Computed values

At the r2SCAN+rVV10 level, WHfS2Te2 in P3m1, no. 156 shows a formation energy from the elements of -0.8 eV per atom.